hybrid DFT (HSE06) gives the (010) surface of Ga2S2Te in Cc (10.4 Å film) an IP of 6.01 eV. BEEF-vdW predicts that monoclinic La5Nb2O12 in C2/m, No. 12 has an average DOS within approximately ±0.4 eV of the Fermi level of 0.114 states/eV per atom. hybrid DFT (HSE06) gives a neutral Be vacancy in zinc-blende BePo in F-43m (32-atom cell, Be-rich) (remark: doubtful: it includes the strain energy of another functional's geometry) a formation energy E_f of 1.73 eV. r²SCAN+rVV10 gives the neutral point defect Vac_Sn in tetragonal AgCuHgSnTe4 in I-4, No. 82 (supercell size: 32 atoms, reference: pure elements) a formation energy E_f of 2.23 eV. DFT-LDA gives Sb substituting for Se (site 2 of 2) in SeS in P212121 (1 in 16) (remark: doubtful: it includes the strain energy of another functional's geometry) a substitutional energy of 0.32 eV. hybrid DFT (HSE06) gives triclinic Rb2AlInAs2O in P1, No. 1 an a of 12.42 Å, a lattice constant b of 4.170 Å, a cell parameter along the c axis of 8.207 Å, a ρ of 4.333 g/cm³, a mean NN distance of 2.445 Å and a nearest-neighbor distance averaged over Al atoms of 1.738 Å. HSEsol predicts that rock-salt TaC in Fm-3m, No. 225 has an average DOS within approximately ±0.4 eV of the Fermi level of 0.246 states/eV per atom. WC predicts that the point defect Mg_Zn in hexagonal BaZnPb in P63/mmc, No. 194 (substitution level 1/8) (remark: doubtful: it includes the strain energy of another functional's geometry) has a substitutional energy of -0.02 eV.